- Li4NI (No. 166), neutral Li-site vacancy (6-fold site), 24-atom host supercell: LDA (remark: doubtful) total magnetic moment per cell 1 Bohr magnetons
- InGa3N4 (No. 186), neutral N self-interstitial, 48-atom host supercell: PBEsol total magnetic moment per cell 1 Bohr magnetons, highest spin magnetic moment among all atomic sites 0.217 Bohr magnetons
- zinc-blende InAs (F-43m), Ge substituting for As, 25% Ge: LDA (remark: doubtful) total magnetic moment per cell 0.363 Bohr magnetons, highest spin magnetic moment among all atomic sites 0.033 Bohr magnetons
- Mg2ZnO3 (P-3m1), Sb substituting for Zn, 1 in 6: vdW-DF-C09 (remark: doubtful) total magnetic moment per cell 0.110 Bohr magnetons, highest spin magnetic moment among all atomic sites 0.022 Bohr magnetons
- Ca3WO6 (tricalcium tungstate) (No. 14), Cl-on-O substitution (site 3 of 3), with 8.33% chlorine: r2SCAN total magnetic moment per cell 1 Bohr magnetons, highest spin magnetic moment among all atomic sites 0.680 Bohr magnetons
- Al4Te2SeS (No. 156), neutral Al-site vacancy (site 1 of 4), 32-atom host supercell: r2SCAN+D3(BJ) (remark: doubtful: the moment doesn't fit the electron count, so bands are partly filled on this k-mesh) total magnetic moment per cell 0.589 Bohr magnetons, highest spin magnetic moment among all atomic sites 0.109 Bohr magnetons
- WMoS3Te (No. 156), Sb-on-Te substitution, site fraction 1/4: HSEsol (remark: doubtful) total magnetic moment per cell 0.499 Bohr magnetons, highest spin magnetic moment among all atomic sites 0.060 Bohr magnetons
- InAlSb2 (P-4m2), neutral In vacancy, 32-atom cell: PBEsol (remark: doubtful) total magnetic moment per cell 0.359 Bohr magnetons, highest spin magnetic moment among all atomic sites 0.022 Bohr magnetons
- HfSi5N8 (No. 82), neutral N self-interstitial, 28-atom host supercell: PBEsol total magnetic moment per cell 1 Bohr magnetons, highest spin magnetic moment among all atomic sites 0.254 Bohr magnetons
- Li2PNO2 (No. 36), Ge-on-P substitution, site fraction 1/6: PBEsol total magnetic moment per cell 1 Bohr magnetons, highest spin magnetic moment among all atomic sites 0.201 Bohr magnetons
- CoNi2Al3 (No. 164), Zn-on-Al substitution (next to 2 Co and 6 Ni), site fraction 1/18: PBEsol (remark: doubtful) total magnetic moment per cell 1.17 Bohr magnetons
- Ga2SeS, neutral Ga-site vacancy (next to 1 Ga and 3 S) in a sheet, 36-atom host supercell: PBEsol total magnetic moment per cell 1 Bohr magnetons, highest spin magnetic moment among all atomic sites 0.052 Bohr magnetons